Calculated properties

[OFR2] In₃N₂P in Cmc2₁: density of states within about 0.4 eV of the Fermi energy = 0.062 states/eV per atom